formula & symmetry & system & experiment & method & remark & result \\
\hline
NaTaS3 & R3c & - & - & SevenNet-0+D3(BJ) (machine-learned potential) & - & lowest optical phonon at the zone centre (negative if imaginary) 62.37 cm⁻¹ \\
Mo1 Se6 Ta1 Zr1 & - & atomically thin sheet & - & LDA & doubtful & work function 5.27 eV \\
Rh2Cu3Al3 & P-6m2 & - & - & revTPSS & - & density of states within about 0.2 eV of the Fermi level 0.443 states/eV per atom \\
HfZrMo$_4$N$_6$ & R3 & +1.6% biaxial strain in (0001), no Poisson relaxation & - & BLYP & - & density of states within about 0.4 eV of the Fermi level 0.458 states/eV per atom \\
ScInGa$_2$N$_4$ & Pm & uniaxial [100] strain of +3% & - & PBE & - & lowest optical phonon at the zone centre (negative if imaginary) 99.54 cm⁻¹ \\
cristobalite-like BAsO$_4$ & - & [110] axis strained by +3%, remaining dimensions unchanged & - & PET-OMAD-S+D3(BJ) (machine-learned potential) & - & lowest optical phonon at the zone centre (negative if imaginary) 203.2 cm⁻¹ \\
rhombohedral Al$_4$C$_3$ & R$\bar{3}$m & uniaxial [0001] strain of +2% & unstrained Al4C3 (R-3m): band gap = 3.0 eV (approximate value) & PBE & - & theoretical band gap 1.26 eV \\
MoReS$_2$Se$_2$ & P3m1 & - & - & PBE+D3(BJ) & - & energy of formation -0.54 eV/atom \\